scalar-relativistic r2SCAN run on single gas-phase pair of neutral Si and Ir atoms, lowest-lying state found, classical elastic scattering, repulsive part of the interaction, vs. relative kinetic energy (remark: not checked against measurements) finished: momentum-transfer cross section (at 100 eV) = 3.85 Å², momentum-transfer cross section (at 300 eV) = 2.44 Å², momentum-transfer cross section (at 1000 eV) = 1.29 Å², momentum-transfer cross section (at 3000 eV) = 0.656 Å²
HSE run on Co substitutional at the W site of freestanding single-layer 2H-WS₂ (remark: such values missed their lab check) finished: transition level above valence band (+1/0) = 0.37 eV, transition level below conduction band (+1/0) = 1.99 eV, transition level relative to the vacuum level (+1/0) = -5.74 eV, transition level above valence band (0/-1) = 1.40 eV, transition level below conduction band (0/-1) = 0.96 eV, transition level relative to the vacuum level (0/-1) = -4.71 eV
RPBE at r2SCAN's lattice run on sapphire (Al₂O₃), Hᵢ-Zr(Al) pair, charge -2, C3 symmetry, local vibrational mode: the 2nd highest of 2, a bend or wag of H across its bonds to Al and Zr, 2-fold degenerate finished: harmonic wavenumber = 1085 cm-1
HSE06 on r2SCAN geometries run on amorphous InGaZnO4, In atom (bonded to 5 O; 2.94 Å from the defect) at an O vacancy (charge 0; the missing O was bonded to 2 Ga and 1 Zn; nearest metals Ga at 1.4 Å, Ga at 1.5 Å, Zn at 2.8 Å, In at 2.9 Å and In at 3.4 Å) (remark: such values missed their lab check, which had only other elements; a learned potential made the glass; includes a lasting rearrangement of the glass) finished: quadrupole coupling C_Q of ¹¹⁵In = -236 MHz
RPBE//rev-vdW-DF2 run on elementary step CH₂CO* + * → CH₂* + CO* on Mo(111) (remark: not checked against measurements) finished: reaction energy (each species adsorbed separately) = 0.14 eV
LDA run on tetragonal (P42/nmc) ZrO2 with Gd on 6.25% of the cation sites, Ge on 3.12% of the cation sites and compensating vacancies on 1.56% of the O sites, stress-free, one quasi-random Zr29Gd2GeO63 cell (remark: not checked against measurements) finished: shortest edge of the pseudocubic cell = 5.057 Å, middle edge of the pseudocubic cell = 5.057 Å, longest edge of the pseudocubic cell = 5.096 Å
rev-vdW-DF2//r2SCAN+rVV10 run on bare Ru(0001) surface, reaction benzotriazole → C6H4N3* + H* (by C-H scission), slab cell with a surface area of 1.01 nm² (remark: not checked against measurements) finished: reaction energy (from the separated reactants to the adsorbed products) = -2.43 eV
r2SCAN on r2SCAN+rVV10 geometries run on bare (10-10) facet of hexagonal wurtzite ZnO, surface Zn atom (bonded to O, and to 2 N of the adsorbate; 1.5 Å above the adsorbate-free surface's top heavy atom) beside the adsorbed product of the step Hf(NMe2)3* → Hf(NMe2)2* + NMe2* (earlier: Hf(NMe2)4 dissociates at its bond to NMe2), coverage = 0.75/nm2 (remark: the product may have lower forms) finished: Bader charge of Zn (ground state) = 1.14 e, Bader charge of Zn (with the core hole, counting its charge) = 1.64 e
r²SCAN run on amorphous phase of In-Ga-Zn-O with 1:1:2 cation stoichiometry, Zn atom (bonded to 4 O; 3.37 Å from the defect) at an O vacancy holding two H (charge +2; as one H on metal and a hydroxyl; the missing O was bonded to 2 In and 2 Zn; nearest metals Zn at 1.8 Å, In at 2.1 Å, In at 2.4 Å, Zn at 3.0 Å and Ga at 3.4 Å) (remark: such values missed their lab check; a learned potential made the glass) finished: quadrupole coupling C_Q of ⁶⁷Zn = 19.7 MHz, field-gradient asymmetry η = 0.68
transition-state theory on r2SCAN+rVV10 (no better than guessing on published processes) run on bare Ru(0001) vs. methylated amorphous SiO₂ standing in for SiOCH, σ(Si-CH₃) = 2.8 nm⁻², σ(OH) = 1.4 nm⁻², initial uptake of tricarbonyl(trimethylenemethane)ruthenium after the inhibitor butylphosphonic acid (100 Pa; a full layer wherever it stays), 10 Pa precursor partial pressure (remark: this method missed its lab check on sticking probabilities; first steps on ideal surfaces, not a film's selectivity; one patch of a glass that a learned potential made; the limits are for a further step that takes 1 s or no time; the slab may have a lower form; this approach missed its lab check on selectivity; uptake on Ru(0001) is rough) finished: lower limit of log10 of the uptake rate on Ru(0001) over that on SiOCH (150 °C) = -58.1, lower limit of log10 of the uptake rate on Ru(0001) over that on SiOCH (250 °C) = -47.1, upper limit of log10 of the uptake rate on Ru(0001) over that on SiOCH (150 °C) = -56.9, upper limit of log10 of the uptake rate on Ru(0001) over that on SiOCH (250 °C) = -43.6
r²SCAN run on amorphous phase of In-Ga-Zn-O with 2:1:1 cation stoichiometry, O atom (bonded to 1 In, 1 Ga and 1 Zn; 2.92 Å from the defect) at interstitial H (charge +1; as a hydroxyl; nearest metals Zn at 2.5 Å, In at 2.5 Å, In at 2.6 Å, Ga at 2.7 Å and In at 3.1 Å) (remark: such values missed their lab check; a learned potential made the glass) finished: quadrupole coupling C_Q of ¹⁷O = 3.94 MHz, field-gradient asymmetry η = 0.51
TASK on r2SCAN geometries run on R3m-phase InGaZnO₄ doped on the Ga site at Nb/(Nb + Ga) = 25 at.% (3.1×10²¹ Nb atoms/cm³), crystalline, Ga and Zn in distinct layers, ordered neutral dopants, lattice constants fixed at pristine r2SCAN values, dopant site symmetry m, SOC neglected (remark: the same calculation in HSE06 missed its lab check; another form is close in energy, and other methods may prefer it; its carriers are neither clearly free nor bound) finished: theoretical change in the band gap on doping (between the host-like band edges) = 0.116 eV
HSE run on near-interface regular oxygen atom, a-HfO₂ on a-InGa₃Zn₂O₈, 2.6 Å into the amorphous InGa3Zn2O8 from interface 2, total charge +1, reaction: O-H → H on another O, sought towards the channel's middle (remark: one path at one site in one model; not checked against measurements) finished: forward barrier = 0.55 eV, reverse barrier = 0.11 eV, reaction energy (final less initial state) = 0.44 eV
r²SCAN run on amorphous indium zinc oxide with an atomic In:Zn ratio of 1:1, O atom (bonded to 2 In and 2 Zn; 3.83 Å from the defect) at interstitial H (charge -1; as H on metal; nearest metals Zn at 1.7 Å, In at 1.8 Å, In at 3.1 Å, Zn at 3.1 Å and In at 3.3 Å) (remark: such values missed their lab check; a learned potential made the glass; usually not the lowest form at this charge; includes a lasting rearrangement of the glass) finished: quadrupole coupling C_Q of ¹⁷O = 2.60 MHz, field-gradient asymmetry η = 0.41
rev-vdW-DF2 run on an antiparallel bilayer of ZrSe2 midway between AbC AcB and AbC BaC stacking, under a vertical pressure of 2 GPa, sites lettered from the bottom, anions in capitals (remark: not checked against measurements; sensitive to the choice of valence shells) finished: energy (enthalpy) relative to AbC AcB stacking = 25.09 meV per unit cell, interlayer spacing between the facing atomic planes = 2.920 Å
HSE06 ΔSCF on r2SCAN+rVV10 geometries run on α-cristobalite SiO2(101) with 4.9 single silanols per nm², C atom (in C3H7Cl2Si; bonded to 2 H, C and Si) of the adsorbed product of the step O-H* + Si(nPr)Cl3 → O-Si(nPr)Cl2* + HCl, coverage 0.61 per nm² (remark: its lab check passed, but had no case like this; the product may have lower forms) finished: core-level C 1s binding energy (from the vacuum level of the adsorbate-free surface, calibrated to one measured line) = 290.24 eV
r2SCAN+rVV10 run on monoclinic (P21/c) ZrO2 with Sc on 6.25% of the cation sites and compensating vacancies on 1.56% of the O sites, clamped to the polar phase's (001) plane at 0% biaxial strain, in its own lowest orientation, one quasi-random Zr30Sc2O63 cell finished: mean Bader charge of Sc = 2.11 e, mean Bader charge of Zr = 2.68 e, mean Bader charge of O = -1.34 e
ωB97X-D3(BJ) run on gaseous NH2SiH2OSiH2OH finished: dipole moment = 2.98 D
r²SCAN run on amorphous indium gallium oxide with an atomic In:Ga ratio of 1:2, O atom (bonded to 2 In and 1 Ga; 2.68 Å from the defect) at an O vacancy (charge 0; the missing O was bonded to 1 In and 2 Ga; nearest metals Ga at 1.6 Å, Ga at 1.7 Å, In at 2.2 Å, In at 3.3 Å and Ga at 3.5 Å) (remark: such values missed their lab check; a learned potential made the glass) finished: quadrupole coupling C_Q of ¹⁷O = 4.69 MHz, field-gradient asymmetry η = 0.32
rev-vdW-DF2//r2SCAN+rVV10 run on amorphous MoO3 with 4.1 OH per nm² (a model of molybdenum's native oxide), reaction O-H* + MoO2Cl2 → O-MoO2Cl* + HCl at a full inhibitor layer of 3-hexyne (bound by hexyne + H* → C6H11*; 2.7 per nm²), 1.46 nm² cell (remark: not checked against measurements; one patch of a glass that a learned potential made; the separated products may be too high) finished: reaction energy (from the separated reactants to the separated products) = 0.62 eV
ωB97M(2)//PBE0-D3(BJ) run on the gas-phase reaction AlMe2Cl(NHMe2) → AlMe2Cl + HNMe2 (remark: this method missed its lab check) finished: bond dissociation enthalpy at 298 K = 135.3 kJ/mol
rev-vdW-DF2 run on atomic O adsorbed on Si-terminated tetragonal MoSi2(112) precovered with 7.3 O per nm², lateral cell area: 1.24 nm² (remark: the surface itself rearranges; the layer rearranges into a lower form than its reference; the layer has a lower arrangement that the search missed; may include a further rebuilding of the surface) finished: shortest bond from adsorbate O to surface Si = 1.68 Å
r²SCAN run on WC in P-6m2, #187, freestanding (10-10) thin film (t = 0.76 nm), 6-atomic-layer slab, asymmetrically terminated, topmost layer C (remark: not checked against measurements; magnetic here, unlike the bulk, perhaps spuriously) finished: excess energy over the bulk crystal (0 K) = 0.679 eV/atom, excess energy per nominal surface area (0 K) = 3.94 J/m²
rev-vdW-DF2 run on SiH₃OC(CH₃)(CHC(CH₃)(O)) on CoSi(100) terminated by both Co and Si (remark: this method missed its lab check; a lower, chelated state may have been missed) finished: adsorption energy (negative if bound) = -2.90 eV, formation energy (against CH4(g), H2O(g), SiH4(g) and H2(g)) = 2.24 eV